## amorphous SiO2 with 4.1 F per nm², C atom (in CH3; bonded to 3 H, and to Si of the surface) of reacted AlMe3 (split into C2H6Al (on F and O) and CH3 (on Si)), coverage 0.69 per nm²
HSE06 ΔSCF on r2SCAN+rVV10 geometries results
remark: not checked against measurements; one small patch, and a learned potential made the glass; the surface is metastable, as it has a lower form; other products may be lower
C 1s XPS chemical shift vs. gas-phase Al(CH3)3 (its C bonded to 3 H and Al): 1.06 eV